Crystal  Symmetry  Case  Functional  Remark  Result
4H-silicon carbide  -  complex formed by a F interstitial defect and Al substituting for Si, 4H polytype, 0 charge state, Si site with 4 C neighbors at 1.88–1.89 Å  r²SCAN  such values missed their lab check  C 1s initial-state CLS (binding-energy scale, perfect-crystal reference) of one atom at a distance of 2.0 Å from the defect centre -0.96 eV; ΔEB(C 1s) relative to the perfect crystal (initial state, mean of 2 atoms 2.2 Å from the defect centre) -0.77 eV; C 1s initial-state CLS (binding-energy scale, perfect-crystal reference) of one atom at a distance of 2.3 Å from the defect centre 1.82 eV; Si 2p initial-state CLS (binding-energy scale, perfect-crystal reference) of one atom at a distance of 2.9 Å from the defect centre -0.12 eV; ΔEB(Si 2p) relative to the perfect crystal (initial state, mean of 2 atoms 3.1 Å from the defect centre) 0.04 eV; Si 2p binding energy shift from the defect-free crystal in the initial-state approximation, for one atom 3.2 Å from the defect centre (lower value of 2 site types at this distance) -0.21 eV
carbon (C)  Fd-3m  complex formed by a Be substitutional and a Be substitutional, net charge -2 e  r²SCAN  such values missed their lab check; one k-point can split like atoms by about 0.3 eV  ΔEB(C 1s) relative to the perfect crystal (initial state, mean of 6 atoms 2.0 Å from the defect centre) -3.75 eV; ΔEB(C 1s) relative to the perfect crystal (initial state, mean of 3 atoms 2.7 Å from the defect centre) -1.77 eV; ΔEB(C 1s) relative to the perfect crystal (initial state, mean of 6 atoms 3.2 Å from the defect centre) -1.36 eV